DFT results

Ta<sub>2</sub>AlC in P6<sub>3</sub>/mmc, Sb diffusion by exchange with a vacancy, Al-site substitutional–vacancy pair, vacancy also on the Al site by r²SCAN (remark: this method missed its lab check; diffusion in real samples may be far faster) → activation energy of diffusion with equilibrium vacancies (against bulk Al) 3.10 eV
rhombohedral LaAlO3 in R-3c, vanadium (V, which isn't a vacancy) on Al's site by DD-RSH-CAM (remark: less sure for a partly filled d or f shell; r2SCAN misplaces the host's 4f levels; the host's gap may be too wide; this method missed its lab check) → transition level above valence band (+2/+1) 1.68 eV, transition level below conduction band (+2/+1) 4.74 eV, transition level above valence band (+1/0) 2.98 eV, transition level below conduction band (+1/0) 3.44 eV, transition level above valence band (0/-1) 4.99 eV, transition level below conduction band (0/-1) 1.43 eV
H<sub>3</sub>O⁺-assisted Si–O bond scission by HF in the gallium silicate cluster Si(OH)<sub>3</sub>-OGa(OH)<sub>2</sub>(H<sub>2</sub>O) in water, 3 more waters included explicitly, 1 mol dm⁻³ etchant with its components already associated, proceeds associatively by ωB97M-V/C-PCM//B3LYP-D4 (remark: this method missed its lab check; the metal has fewer neighbors than in many solids, so may react far more easily than its film; the metal may hold too few waters; forms with a further bridge, which can be much lower, were left out) → log10 of the Eyring rate per bond in s⁻¹ (25 °C, 1 mol/L of preassociated etchant) 1.7
bare ZnO(10-10) in the wurtzite structure, ordered monolayer of the amine C18H39N (R-NH2 → RNH2*, R = octadecyl), coverage 2.98 molecules nm⁻², 1 per surface cell by BEEF-vdW on rev-vdW-DF2 geometries (remark: not checked against measurements) → reaction energy per molecule (from the uncoated surface and the gas, negative if favourable) -2.24 eV
Se-doped 4H-SiC (P6₃mc, 1.56% of Si sites substituted, 7.6×10²⁰ cm⁻³), neutral dopants periodically arranged on quasi-cubic sites (4 C neighbors, symmetry 3m), undoped lattice constants from r2SCAN, SOC omitted by r²SCAN (remark: not checked against measurements; another form is close in energy, and other methods may prefer it) → shift of the valence band edge on doping (aligned at the host's cores) -0.026 eV, spectral weight kept by the valence band edge 99 %, share of the valence band edge on Se 0.3 %, shift of the conduction band edge on doping (aligned at the host's cores) -0.117 eV, spectral weight kept by the conduction band edge 77 %, share of the conduction band edge on Se 10 %
oxygen vacancy near the interface between Al<sub>2</sub>O<sub>3</sub> and In-terminated InP(001), 1.1 Å into the amorphous Al2O3 from interface 1, the upper cation-terminated (001) face of InP against Al2O3, total charge +1, reaction: H in the O vacancy → the vacancy + H on a nearby anion by HISS + transition-state theory with a kT/h prefactor (remark: one path at one site in one model; not checked against measurements) → log10 of the zero-point-corrected forward rate per second (at 125 °C) -0.3, log10 of the zero-point-corrected forward rate per second (at 400 °C) 5.3
F-bearing amorphous SiO<sub>2</sub>, rearranged, one impact of a neutral 25 eV Kr atom, normal incidence, aimed 0.1 Å from the highest Si atom, on a line passing 0.89 Å from an F 0.8 Å above the top and 0.10 Å from an Si 0.4 Å below the top, slab at 0 K by RPBE on r2SCAN geometries (remark: not checked against measurements; one trajectory, not a mean; a learned potential made the glass) → lasting energy change (of the relaxed slab and whatever left it, at rest, over the untouched slab and the free projectile) 5.89 eV
monoclinic Ga<sub>2</sub>O<sub>3</sub>, Zr atom occupying a Ga lattice site adjacent to a Ga vacancy defect, Ga sites: CN = 4 to O, d<sub>avg</sub> = 1.84 Å, and CN = 4 to O, d<sub>avg</sub> = 1.84 Å, M = 1 μB (q = -1), 0 μB (q = -2), metastable at q = -1 by DD-r2SCAN (remark: it has rearranged away from the named sites; one charge is never the lowest (negative U); the host also self-traps holes; such values missed their lab check) → vertical emission energy if radiative (hole capture at charge -2) 0.93 eV, vertical photoionization energy (hole release from charge -1) 3.76 eV
WOCl<sub>4</sub>(g) + CH<sub>3</sub>C(O)OH(g) → WO(CH<sub>3</sub>C(O)O)Cl<sub>3</sub>(g) + HCl(g) by transition-state theory with Eckart tunneling on PW6B95-D3(BJ)//ωB97X-D3(BJ) (remark: the same calculation in ωB97M-V missed its lab check on rates; overstated, as the saddle lies below the reactants) → log10 of the rate constant in cm³ molecule⁻¹ s⁻¹ (100 °C, high-pressure limit) -13.1, log10 of the rate constant in cm³ molecule⁻¹ s⁻¹ (200 °C, high-pressure limit) -13.4, log10 of the rate constant in cm³ molecule⁻¹ s⁻¹ (300 °C, high-pressure limit) -13.6, log10 of the rate constant in cm³ molecule⁻¹ s⁻¹ (400 °C, high-pressure limit) -13.7
pristine Rh(111), F atom (bonded to Ta; one of 3 alike) of intact adsorbed TaF5, adsorbed at a surface density of 1.01 × 10¹⁴ per cm² by PBEsol ΔSCF on r2SCAN+rVV10 geometries (remark: not checked against measurements) → core-level F 1s binding-energy shift (relative to F bonded to Ta in gaseous TaF5, a mean over 5 such atoms, after adding the adsorbate-free surface's work function) -3.47 eV
bare AlN(10-10), C atom (in C6O5W; bonded to O and W; one of 4 alike) of reacted W(CO)6 (split into C6O5W (on Al and N) and O (on Al)), coverage 1.08 per nm² by PBEsol ΔSCF on r2SCAN+rVV10 geometries (remark: its lab check passed, but had no case like this; other products may be lower; less sure, as electrons probably drifted into a level that the hole pulls down) → core-level C 1s binding energy (from the vacuum level of the adsorbate-free surface, calibrated to one measured line) 291.76 eV
BN in F-43m, Si on B's site, net spin 1 μB at charge 0 and 0 μB at charge -1 by HISS (remark: one charge is never the lowest (negative U)) → mass-weighted displacement ΔQ between the charge states (0/-1) 2.47 amu^½ Å, largest displacement of an atom between the charge states (0/-1) 0.48 Å
Si vacancy with added 2 H near the interface of pseudomorphic Si0.75Ge0.25 on Si(001), distance from interface 1 into the Si: 3.4 Å by HISS (remark: one site in one model; a nearby site is lower; a lower state of another sort isn't counted; not checked against measurements) → passivation reaction energy (negative if exothermic) exchanging atoms with H2 molecules (Fermi level at mid-gap of Si0.75Ge0.25) -2.03 eV
the reaction AlH3Br* → AlH2Br* + H* on Al-terminated D023-ZrAl3(110) by optB88-vdW//rev-vdW-DF2 (remark: the same calculation in rev-vdW-DF2 missed its lab check) → activation barrier from the adsorbed reactant 0.06 eV
Ru-site La in amorphous Ru<sub>50</sub>Zr<sub>50</sub>, mean of the per-site values by r²SCAN (remark: not checked against measurements; a learned potential made the glass) → substitution energy (against bulk La and bulk Ru) 1.89 eV
indium zinc oxide (amorphous, 5 In per 1 Zn), O atom (bonded to 4 In; 3.31 Å from the defect) at an O vacancy holding two H (charge +2; as one H on metal and a hydroxyl; the missing O was bonded to 3 In; nearest metals In at 2.0 Å, In at 2.1 Å, In at 2.3 Å, Zn at 3.4 Å and In at 3.6 Å) by r²SCAN (remark: such values missed their lab check; a learned potential made the glass) → quadrupole coupling C_Q of ¹⁷O 3.00 MHz, field-gradient asymmetry η 0.67